PBEsol gives the CoPtCuAl5 (110) surface (P4mm) (4.0 Å thick film) a theoretical band gap of 0.00 eV.
HSE06 gives a (110) surface slab of Pt3Pd2 (parent-cubic {100} orientation, thickness of about 8 Å, with replacement of the outermost palladium by nickel) a density of states within about 0.2 eV of the Fermi level of 0.461 states/eV per atom, a spin polarisation near the Fermi level of -27.14 % and a largest spin moment on one atom of 1.571 μB.